Simulation summary

compound & space group & system & theory & remark & result & observed \\
\hline
B$_2$NSb & P$\bar{6}$m2 & - & LDA & - & computed E$_{gap}$ 0.00 eV & - \\
ZrHgN$_2$ & R$\bar{3}$m & - & HSE06@PBE & - & computed E$_{gap}$ 1.09 eV & - \\
Bi$_2$DyO$_4$Cl & P4/mmm & - & SevenNet-l3i5 (machine-learned potential) & - & enthalpy of formation -2.06 eV/atom & - \\
Al2PAs & Cm & - & PBE+SOC & doubtful & electron effective mass 0.32 m_0 & - \\
8H-SiC & P6$_3$mc & +1.5% uniaxial deformation along [11$\bar{2}$0], cell otherwise fixed & optB88-vdW & - & electron effective mass 0.40 m_0 & unstrained SiC (alpha, wurtzite, P63mc): electron mass = 0.6 m_e (300 K) \\
CoAl3 & P4/mmm & - & r2SCAN+rVV10 & - & volume per atom 13.7 A^3/atom & - \\
ordered W$_{0.5}$Mo$_{0.5}$Se$_{1.5}$Te$_{0.5}$ & P3m1 & (0001)-plane biaxial strain: -1.2% & PET-OMAD-S+D3(BJ) (machine-learned potential) & - & volume per atom 19.4 A^3/atom & - \\
CuPt-ordered In$_{0.5}$Ga$_{0.5}$P & - & - & GW (G₀W₀@PBE) & - & computed E$_{gap}$ 1.21 eV & band gap = 1.8 eV (CuPt-ordered, 298 K, approximate, spontaneously ordered sample) \\